{"compound": "hydroxylated m-ZrO2(-111) at a bridging OH coverage of 4.5 nm⁻²", "system": "surface Zr atom (bonded to 6 O, and to F of the adsorbate; 1.5 Å below the adsorbate-free surface's top heavy atom; one of 2 alike) beside reacted ClF3 (split into ClF (on O) and 2 × F (on Zr)), at a coverage of 0.75/nm²", "method": "HSE06 ΔSCF on r2SCAN+rVV10 geometries", "remark": "its lab check passed, but had no case like this; other products may be lower; less sure for a transition metal in a compound", "Zr 3d5/2 binding energy shift relative to the substrate peak [eV]": 0.12}
{"compound": "OH-terminated α-cristobalite SiO2(101) bearing 4.9 single Si–OH groups per square nanometer", "system": "Zr atom (in C7H12NOZr; bonded to O, N and 5 C, and to O of the surface) of the adsorbed product of the step O-Zr(C5H5)(NMe2)2* + H2O → O-Zr(C5H5)(NMe2)(OH)* + HNMe2 (earlier: ZrCp(NMe2)3 binds at O-H and loses NMe2 as HNMe2), at a coverage of 0.61/nm²", "method": "HSE06 ΔSCF on r2SCAN+rVV10 geometries", "remark": "not checked against measurements; the product may have lower forms; less sure for a transition metal in a compound", "core-level Zr 3d5/2 binding-energy shift (relative to Zr bonded to 3 N and 5 C in gaseous ZrCp(NMe2)3) [eV]": 1.41}